Computed values

## clean (110) surface of tungsten, reaction HfCl4 → HfCl3* + Cl* at a full inhibitor layer of benzenethiol (bound by PhSH → C6H5* + S* + ½ H2; 2.0 per nm²), less one molecule per cell,, supercell area 1.48 nm², p_gas = 10 Pa
transition-state theory on rev-vdW-DF2//r2SCAN+rVV10 results
remark: not checked against measurements; with estimated vibrations
Arrhenius activation energy at 250 °C, relative to the adsorbed state: 0.25 eV
decadic logarithm of the rate coefficient in s⁻¹ for reaction out of the adsorbed state at 250 °C: 10.7
decadic logarithm of the reverse reaction rate constant, k in s⁻¹, at 250 °C: 7.7
log10 of the gross forward rate per site in s⁻¹ at 250 °C, not corrected for the reverse reaction: 4.1